{"formula": "(101) surface of α-cristobalite SiO2 with 4.9 Q³ silanols per nm²", "case": "reaction Y-O-H* + LaCp3 → Y-O-La(C5H5)2* + CpH (next cycle's ligand exchange; following O-H* + YCp3 → O-Y(C5H5)2* + CpH and then O-Y(C5H5)2* + H2O → O-Y(C5H5)(OH)* + CpH and then O-Y(C5H5)(OH)* + H2O → O-Y(OH)2* + CpH; the grafted Y is bonded to three O and one OH of the surface), in-plane supercell area of 1.63 nm²", "xc": "transition-state theory on RPBE//r2SCAN+rVV10", "remark": "r2SCAN+rVV10 missed its lab check on barriers; a surface group had already gained or lost an atom, unlike in the equation; the starting fragment isn't quite the equation's", "log10 of the first-order rate constant in s⁻¹ for barrier crossing from the adsorbed state at 100 °C": 0.4, "log10 of the first-order rate constant in s⁻¹ for barrier crossing from the adsorbed state at 200 °C": 2.9, "log10 of the first-order rate constant in s⁻¹ for barrier crossing from the adsorbed state at 300 °C": 4.5, "log10 of the first-order rate constant in s⁻¹ for barrier crossing from the adsorbed state at 400 °C": 5.7}